Computed values

Cd3 Fe2 Y4 (space group P2/m), magnetic moments reversed on every other (010) plane by vdW-DF-cx → density of states within about 0.4 eV of the Fermi level 0.954 states/eV per atom, largest spin moment on one atom 1.057 μB
Cu2 Lu2 S5 (space group P42/m) by optB88-vdW → density of states within about 0.4 eV of the Fermi level 0.290 states/eV per atom
Mo3 S8 Ta1 (space group Imm2) by mTASK → density of states within about 0.4 eV of the Fermi level 0.221 states/eV per atom
RuW3Ni2Co2Al8 (space group Fmmm) by optB86b-vdW → density of states within about 0.4 eV of the Fermi level 0.650 states/eV per atom
YMn2C2 (space group I4/mmm), spins alternating (110) planes by LDA → density of states within about 0.4 eV of the Fermi level 0.883 states/eV per atom, largest spin moment on one atom 0.000 μB
Pd3Ni3Ag2AuSn6 (space group R3) by r²SCAN → density of states within about 0.4 eV of the Fermi level 0.334 states/eV per atom
Zr3PO (space group R-3), R-3 order with 25% unlike pairs by optPBE-vdW → density of states within about 0.4 eV of the Fermi level 0.474 states/eV per atom
Cd1 Li9 Mg2 O3 (space group P-3m1) by HSE → density of states within about 0.4 eV of the Fermi level 0.346 states/eV per atom
Al4 B2 P5 Sb1 (space group P3m1) by LAK (remark: doubtful) → density of states within about 0.4 eV of the Fermi level 0.104 states/eV per atom
B4 Ru1 U1 (space group Cmmm), +3% strain applied along the [001] axis by rev-vdW-DF2 → density of states within about 0.4 eV of the Fermi level 1.008 states/eV per atom
C8 Si5 W3 (space group P3m1) by SCAN → density of states within about 0.4 eV of the Fermi level 0.299 states/eV per atom
Ir1 Te3 Y4 (space group Cmmm), chemically ordered, Imma by OFR2 (remark: doubtful: a label or description may not fit the structure that was computed) → density of states within about 0.4 eV of the Fermi level 0.646 states/eV per atom
Ag4 Co3 Ir1 Te8 (space group R-3m), -3% biaxial strain parallel to (0001) by HSE → density of states within about 0.4 eV of the Fermi level 0.205 states/eV per atom, energy relative to the unstrained cell 19.33 meV/atom, mean in-plane stress, positive in tension -4.012 GPa
Au1 Cu1 Mg3 Y2 (space group C2), chemically ordered, Amm2 by optB88-vdW → density of states within about 0.4 eV of the Fermi level 0.625 states/eV per atom
O6 Ta1 Ti2 (space group P-31c) by r²SCAN → density of states within about 0.4 eV of the Fermi level 0.433 states/eV per atom, spin polarisation near the Fermi level 69.12 %, largest spin moment on one atom 0.511 μB, energy relative to the P-31m order with 67% unlike pairs 52.59 meV/atom
Cu6GeO8 (space group Fm-3m), at 6 GPa by N12 → density of states within about 0.4 eV of the Fermi level 0.430 states/eV per atom
MoMnAs (space group P4/nmm) by GGA-PBEsol → density of states within about 0.4 eV of the Fermi level 0.525 states/eV per atom, energy relative to the F-43m order 284.5 meV/atom
Al1 In5 N4 Sb2 (space group P3m1) by r²SCAN+SOC → density of states within about 0.4 eV of the Fermi level 0.229 states/eV per atom
Ag3Cu3Pt (space group Cmcm), -0.5% biaxial strain in the (100) plane by r²SCAN → density of states within about 0.4 eV of the Fermi level 0.280 states/eV per atom, energy relative to the unstrained cell 0.501 meV/atom, mean in-plane stress, positive in tension -0.975 GPa
C2 Cr3 Ga1 (space group P63/mmc) by AM05 → density of states within about 0.4 eV of the Fermi level 0.997 states/eV per atom, spin polarisation near the Fermi level 15.30 %, largest spin moment on one atom 1.159 μB
Co1 Ge2 (space group Cmce), +4.5% biaxial strain parallel to (100) by r²SCAN → density of states within about 0.4 eV of the Fermi level 0.482 states/eV per atom, energy relative to the unstrained cell 43.29 meV/atom, mean in-plane stress, positive in tension 10.09 GPa
Cu2 S1 Te1 (space group R3m), pressure: 3 GPa by MS1 → density of states within about 0.4 eV of the Fermi level 0.672 states/eV per atom
Ge3Bi2Se6 (space group R3m), at 0.5 GPa by r²SCAN+rVV10 → density of states within about 0.4 eV of the Fermi level 0.173 states/eV per atom
Hf7 N4 Ta1 (space group P3m1) by r²SCAN → density of states within about 0.4 eV of the Fermi level 0.518 states/eV per atom